First-principles data

crystal  system  method  remark  Zn 2p3/2 chemical shift referenced to the substrate's own Zn 2p3/2 line [eV]
wurtzite ZnO(10$\bar{1}$0) bearing 11.9 F per nm² after fluorination  surface Zn atom (bonded to O and 2 F, and to O of the adsorbate; 0.9 Å below the adsorbate-free surface's top heavy atom) beside intact adsorbed MeOH, areal coverage of 0.75 per square nanometer  HSE06 ΔSCF on r2SCAN+rVV10 geometries  its lab check passed, but had no case like this; the surface is metastable, as it has a lower form  -0.04